First-principles data

## magnesia (MgO) (space group Fm-3m, No. 225), (110) surface plane, 8.9 Å thick film
DFT-PBE results
ionization potential: 4.64 eV
observed: MgO (Fm-3m): ionisation energy = 6.7 eV (MIES)

## MoWTe4 (space group Pmma, No. 51), two-dimensional crystal, N = 2 layers
rev-vdW-DF2 results
ionization potential: 4.87 eV